First-principles data

MoTiN$_2$ (No. 156), Bi-on-Mo substitution ($\mathrm{Bi_{Mo}}$) (site 1 of 2), on 1 of 8 sublattice sites | DFT (PBEsol) | D(E) averaged from about 0.4 eV below to about 0.4 eV above E$_F$: 0.472 states/eV per atom
WNbS$_3$Se (No. 156), neutral vacancy on the S sublattice ($\mathrm{V_{S}}$) (site 3 of 3), 24-atom simulation cell, +2% equibiaxial strain parallel to (0001) | GFN1-xTB (tight binding) | D(E) averaged from about 0.4 eV below to about 0.4 eV above E$_F$: 0.566 states/eV per atom
IrRu$_3$O$_8$ (No. 47), Sb-on-Ru substitution ($\mathrm{Sb_{Ru}}$) (site 1 of 3), on 1 of 6 sublattice sites | DFT (PBE) | D(E) averaged from about 0.4 eV below to about 0.4 eV above E$_F$: 0.568 states/eV per atom
Cu$_2$Co$_8$TaTi (No. 160), Au-on-Co substitution ($\mathrm{Au_{Co}}$) (site 4 of 4), 12.5% Au-doped | r2SCAN meta-GGA (remark: doubtful) | D(E) averaged from about 0.4 eV below to about 0.4 eV above E$_F$: 0.815 states/eV per atom | spin polarisation near the Fermi level: -44.34 % | total spin magnetic moment of the cell: 9.329 μ_B | largest on-site spin moment: 1.780 μ_B
MoTiN (No. 109), Bi-on-Mo substitution ($\mathrm{Bi_{Mo}}$), 10% Bi-doped | DFT (PBEsol) | D(E) averaged from about 0.4 eV below to about 0.4 eV above E$_F$: 0.680 states/eV per atom
ZrWC2 (R-3m) | RPBE | D(E) averaged from about 0.4 eV below to about 0.4 eV above E$_F$: 0.292 states/eV per atom
ZrHf$_3$C$_4$ (No. 47), neutral Hf on the Zr site ($\mathrm{Hf_{Zr}}$), simulation box of 32 atoms | DFT (PBE) (remark: doubtful) | D(E) averaged from about 0.4 eV below to about 0.4 eV above E$_F$: 0.145 states/eV per atom
Pb2Pd3As (R-3m), neutral Pd-on-Pb antisite, 24-atom cell | DFT (PBE) | D(E) averaged from about 0.4 eV below to about 0.4 eV above E$_F$: 0.478 states/eV per atom
ReRuB4 (P-6m2), Cu substituting for Ru, 1 in 4 | DFT (PBEsol) | D(E) averaged from about 0.4 eV below to about 0.4 eV above E$_F$: 0.209 states/eV per atom
HfZr2N3 (P-3m1) | DFT-LDA | D(E) averaged from about 0.4 eV below to about 0.4 eV above E$_F$: 0.272 states/eV per atom
RhK$_2$F$_6$ (No. 164) | DFT (PBEsol) | D(E) averaged from about 0.4 eV below to about 0.4 eV above E$_F$: 0.560 states/eV per atom | spin polarisation near the Fermi level: -59.47 % | largest on-site spin moment: 0.527 μ_B
PdFe (No. 166) | DFT (PBEsol) | D(E) averaged from about 0.4 eV below to about 0.4 eV above E$_F$: 0.955 states/eV per atom | spin polarisation near the Fermi level: -66.62 % | largest on-site spin moment: 2.987 μ_B; vs lab value: PdFe (P4/mmm): ordered moment = 2.9 μB (for Fe, neutron diffraction)
Ta$_3$Hf$_2$C$_5$ (No. 166) | DFT-LDA | D(E) averaged from about 0.4 eV below to about 0.4 eV above E$_F$: 0.275 states/eV per atom
Sn$_9$Si (No. 8) | DFT-LDA | D(E) averaged from about 0.4 eV below to about 0.4 eV above E$_F$: 0.091 states/eV per atom
Ni6As2P (P-6) | r2SCAN meta-GGA | D(E) averaged from about 0.4 eV below to about 0.4 eV above E$_F$: 0.531 states/eV per atom
Ni$_4$PtCo$_2$Fe (No. 115), neutral Pt on the Fe site ($\mathrm{Pt_{Fe}}$), simulation box of 32 atoms | r2SCAN+rVV10 | D(E) averaged from about 0.4 eV below to about 0.4 eV above E$_F$: 0.829 states/eV per atom | spin polarisation near the Fermi level: -65.04 % | total spin magnetic moment of the cell: 37.49 μ_B | largest on-site spin moment: 2.990 μ_B
alpha-SnO (P4/nmm), neutral O vacancy, 32-atom cell | r2SCAN+rVV10 | D(E) averaged from about 0.4 eV below to about 0.4 eV above E$_F$: 0.068 states/eV per atom
HfSiTe, 2D sheet, biaxial strain ε$_∥$ = +0.5% | rev-vdW-DF2 (remark: doubtful) | D(E) averaged from about 0.4 eV below to about 0.4 eV above E$_F$: 0.266 states/eV per atom
epsilon-Fe, W substitutional ($\mathrm{W_{Fe}}$), 4.17% W-doped | DFT-LDA (remark: doubtful) | D(E) averaged from about 0.4 eV below to about 0.4 eV above E$_F$: 1.348 states/eV per atom
AgCuAu2Sn2 (Cmcm) | LAK | D(E) averaged from about 0.4 eV below to about 0.4 eV above E$_F$: 0.309 states/eV per atom
VN (No. 194) | DFT (PBEsol) | D(E) averaged from about 0.4 eV below to about 0.4 eV above E$_F$: 0.489 states/eV per atom
alpha-Nb$_2$C (No. 62), N-on-C substitution ($\mathrm{N_{C}}$), on 1 of 8 sublattice sites | r2SCAN meta-GGA | D(E) averaged from about 0.4 eV below to about 0.4 eV above E$_F$: 0.337 states/eV per atom
Sn$_2$Ag$_3$Au$_3$ (No. 38), Ni-on-Au substitution ($\mathrm{Ni_{Au}}$) (site 2 of 2), on 1 of 12 sublattice sites | DFT (PBE) | D(E) averaged from about 0.4 eV below to about 0.4 eV above E$_F$: 0.325 states/eV per atom
ZrMoS$_4$ (No. 187), Se-on-S substitution ($\mathrm{Se_{S}}$) (next to 3 Mo), on 1 of 16 sublattice sites | rev-vdW-DF2 | D(E) averaged from about 0.4 eV below to about 0.4 eV above E$_F$: 0.192 states/eV per atom
cubic LuH$_2$, Ti-on-Lu substitution ($\mathrm{Ti_{Lu}}$), on 1 of 8 sublattice sites | r2SCAN+SOC | D(E) averaged from about 0.4 eV below to about 0.4 eV above E$_F$: 0.200 states/eV per atom
Mo$_3$PtTe$_2$Se$_6$ (No. 6) | rVV10 | D(E) averaged from about 0.4 eV below to about 0.4 eV above E$_F$: 0.322 states/eV per atom
FeNb$_4$Se$_8$ (No. 12) | DFT-LDA | D(E) averaged from about 0.4 eV below to about 0.4 eV above E$_F$: 0.532 states/eV per atom
pyrite-type RuTe$_2$, In-on-Ru substitution ($\mathrm{In_{Ru}}$), 25% In-doped | WC | D(E) averaged from about 0.4 eV below to about 0.4 eV above E$_F$: 0.419 states/eV per atom
Hf3AlN (Cmcm) | DFT (PBE) | D(E) averaged from about 0.4 eV below to about 0.4 eV above E$_F$: 0.499 states/eV per atom
antifluorite SnMg$_2$, neutral vacancy on the Mg sublattice ($\mathrm{V_{Mg}}$), simulation box of 24 atoms | WC (remark: doubtful) | D(E) averaged from about 0.4 eV below to about 0.4 eV above E$_F$: 0.248 states/eV per atom
CoVSi (No. 62) | DFT (PBE) | D(E) averaged from about 0.4 eV below to about 0.4 eV above E$_F$: 0.745 states/eV per atom
SnPb$_7$Pt$_2$ (No. 8), Sb-on-Pb substitution ($\mathrm{Sb_{Pb}}$) (site 5 of 5), 14.3% Sb-doped | WC | D(E) averaged from about 0.4 eV below to about 0.4 eV above E$_F$: 0.498 states/eV per atom